DFT results

Within DFT (PBEsol), L12 Cu3Pt is found to have a volume of 12 Å³/atom.